glassy GeS<sub>2</sub>, reaction S-S + HCl → S-Cl + H-S of one molecule with one S-S bond, at one 2.06 Å bond picked for a low transition state, with the attacked S bonded to 1 S and 1 Ge, and the leaving S to 2 S at an angle of 107° to the bond, at the transition state | r2SCAN+rVV10 (remark: a learned potential made the glass; the highest of 3 saddles; a higher saddle may lie on the way) | Bader charge on the attacked S atom: -0.26 e | q<sub>Bader</sub>(leaving S): 0.24 e | AIM charge on the chlorine atom from the reactant molecule: -0.62 e | Bader charge q(H) of the transferred atom: 0.19 e
amorphous Ga-Zn oxide (Ga:Zn = 1:2), Zn atom (neighbours O at 1.92, 2.06 and 2.28 Å; H at 1.55 Å; nearest metal Zn at 3.26 Å; 1.55 Å from the defect) at interstitial H (charge -1; as H on metal; nearest metals Zn at 1.6 Å, Ga at 2.9 Å, Zn at 3.0 Å, Zn at 3.2 Å and Ga at 3.4 Å) | HSE06 ΔSCF on r2SCAN geometries (remark: not checked against measurements; a learned potential made the glass; usually not the lowest form at this charge; without the cell's charged background, about 0.2 eV higher per unit of positive charge) | Zn 2p core-level binding energy shift relative to the Zn average in the defect-free film: -0.42 eV
zinc-blende ZnSe, barium replacing zinc (Ba<sub>Zn</sub>) | DD-RSH-CAM (remark: a charge may not be stable) | 0–0 transition energy for electron capture starting from charge state +1: 2.57 eV | Franck–Condon shift for electron capture at charge +1: 0.64 eV | mean phonon energy of the q → q − 1 electron-capture transition with q = +1: 18 meV | classical barrier for electron capture by multiphonon emission at a center of charge +1: 1.45 eV | emission maximum assuming radiative electron capture by a center of charge +1: 1.93 eV | free-to-bound emission linewidth at room temperature (electron capture in charge state +1): 0.44 eV
N<sub>2</sub> adsorbed on C<sub>2</sub>H<sub>5</sub>-precovered Ru(0001) with 4.9 C<sub>2</sub>H<sub>5</sub> per nm², in-plane cell area 1.02 nm² | optB88-vdW//rev-vdW-DF2 (remark: the same calculation in rev-vdW-DF2 missed its lab check on clean surfaces; the layer has a lower arrangement that the search missed; the search may have missed a lower arrangement of the layer) | adsorbate binding energy (negative = attractive): -0.80 eV | ΔE<sub>ads</sub> relative to the clean surface (positive = weaker adsorption): -0.07 eV
SiFI3 on the Co/Si-terminated (110) surface of CoSi2 | optB88-vdW//rev-vdW-DF2 (remark: the same calculation in rev-vdW-DF2 missed its lab check) | adsorbate binding energy (negative = attractive): -1.10 eV | E<sub>form</sub> using HF, SiH<sub>4</sub>, HI and H<sub>2</sub> gases as references: -4.38 eV
single Sb adatom on θ-TaN(0001), with a full layer of NH in the places of the next N | rev-vdW-DF2 (remark: the same calculation in r2SCAN+rVV10 missed its lab check on barriers; an idealized termination) | lowest-barrier direction's hop activation energy: 0.364 eV
polar orthorhombic (Pca21) ZrO<sub>2</sub> with Y on 6.25% of the cation sites and H on 3.12% of the anion sites, stress-free, one Zr<sub>30</sub>Y<sub>2</sub>O<sub>62</sub>H<sub>2</sub> SQS, monodomain, 1 = long axis, 3 = polarization direction with fluorite as the nonpolar reference | LDA (remark: not checked against measurements) | second-order elastic constant C44: 83 GPa | second-order elastic constant C55: 86 GPa | second-order elastic constant C66: 121 GPa
H interstitial defect in a-In-Ga-Sn-Zn-O (In:Ga:Sn:Zn = 2:1:1:2 at.), structure 3, 145 atoms per cell | HSE (remark: a learned potential made the glass; the activation energy is too high, to judge by measurements on In-Ga-Zn oxides) | effective long-range hopping barrier with the deepest site as energy zero, charge +1: 1.08 eV
dissociation step *CCCHCO → *CHCC + *CO on the (100) facet of Ir | rev-vdW-DF2 | TS bond distance of the cleaving C–C bond: 2.09 Å | transition-state imaginary-mode wavenumber with immobile slab atoms, sign dropped: 561 cm^-1 | net adsorbate charge at the transition state from Bader analysis: -0.68 e | zero-point vibrational energy correction to the forward reaction barrier: -0.09 eV
reactant complex of the gas-phase ligand exchange Nb((CH3)3CN)(N(CH3)2)3 + AlH(CH3)2 → NbH((CH3)3CN)(N(CH3)2)2 + Al(N(CH3)2)(CH3)2, calculated as a singlet | ωB97X-D3(BJ) | Al-N internuclear distance for the bond formed in going from reactants to products: 3.74 Å | Al-N Mayer bond order (bond formed by the reaction): 0.00
bare (10-10)-oriented GaN surface, ordered monolayer of the phosphonic acid C6H7O3P (R-PO(OH)2 → RPO3H* + H*, R = phenyl, H* on a surface anion), grafting density 4.06 molecules/nm², 2 per simulation cell | r2SCAN+rVV10 on rev-vdW-DF2 geometries (remark: not checked against measurements; protons moved, so the layer isn't quite the equation's product) | ΔE<sub>rxn</sub> per molecule (vs uncoated surface + gas, negative if favourable): -4.92 eV
one argon atom introduced into the amorphous TaN structure, no ZPVE, mean of per-cell values | PBEsol on rescaled r2SCAN geometries (remark: not checked against measurements; a saddle's energy may be too low, if the glass itself settled; leaves out a cell with no converged saddle; for H in metallic glasses such barriers are mostly above the measured ones; a learned potential made the glass) | solution energy plus diffusion barrier per atom, from Ar gas: 8.28 eV | diffusion activation energy: 5.26 eV
bare (110)-oriented NiAl surface, ordered monolayer of the thiol C12H10S (R-SH → RS* + ½ H2, R = biphenyl-4-yl) | optB88-vdW on rev-vdW-DF2 geometries (remark: not checked against measurements; a small difference, which magnifies errors) | ΔE<sub>rxn</sub> per additional molecule for a coverage change from 3.46 to 4.33 nm⁻² (exothermic if negative): -2.4 eV
Si<sub>0.5</sub>Ge<sub>0.5</sub>(001)-(2×1) at the Si in-plane lattice parameter (ε = −2.0%), otherwise clean, reaction BH* → B* + H* (decomposition of an adsorbed fragment; the group's H moves to a surface Si atom that is two bonds from its site) bridging the two atoms of one dimer (Si and Si), A = 2.36 nm² per surface cell | transition-state theory on HSE06-D3(BJ)//r2SCAN+rVV10 (remark: r2SCAN+rVV10 missed its lab check on barriers; may be too high, as neighbouring dimers tilt alike at a saddle; one random arrangement of the alloy) | log10 of the rate coefficient for crossing the barrier, in s⁻¹, at 400 °C: 0.6 | log10 of the rate coefficient for crossing the barrier, in s⁻¹, at 600 °C: 3.5 | log10 of the rate coefficient for crossing the barrier, in s⁻¹, at 800 °C: 5.3 | log10 of the rate coefficient for crossing the barrier, in s⁻¹, at 1000 °C: 6.6
dissociation of SiBr<sub>2</sub>N(CH<sub>3</sub>)<sub>2</sub>* into SiBrN(CH<sub>3</sub>)<sub>2</sub>* and Br* on the Si-terminated HfSi(210) surface (lattice parameters b < c < a) | r2SCAN+rVV10//rev-vdW-DF2 (remark: not checked against measurements; a bond is so stretched that an adsorbate may be little more than its pieces) | surface reaction energy ΔE, each adsorbate in its own cell: -0.89 eV
ligand redistribution MoH<sub>3</sub>Cl<sub>2</sub>(g) + SiH<sub>4</sub>(g) → MoH<sub>4</sub>Cl(g) + SiH<sub>3</sub>Cl(g) | ωB97X-D3(BJ) | 298 K reaction entropy at 1 bar: 14.4 J/(mol K) | ΔZPE_rxn: 0.2 kJ mol⁻¹